V$_3$Ni$_2$ intermetallic (I4/mmm, No. 139), +2% uniaxial strain along [001], other dimensions held
functional: DFT-HSE06
theoretical band gap: 0.0 eV

Al5PSb4 (R3m)
functional: DFT-r2SCAN
ΔE$_f$: -0.3 eV/atom